Simulation summary

m-hafnium oxide, Fe interstitial, charge -1, spin 1/2, about C1 symmetry, nucleus: Hf with 7 O at 2.10 to 2.26 Å and 1 Fe at 2.70 Å, 2.7 Å from the atom with the most spin by r2SCAN on HSE06 geometries (remark: hardly checked against measurements for such a metal; the orbital term is left out, and may be large; the isotropic part lacks core polarization) -> isotropic ¹⁷⁷Hf hyperfine coupling a -4.35 MHz, axial ¹⁷⁷Hf hyperfine coupling b (A∥ = a + 2b) -2.70 MHz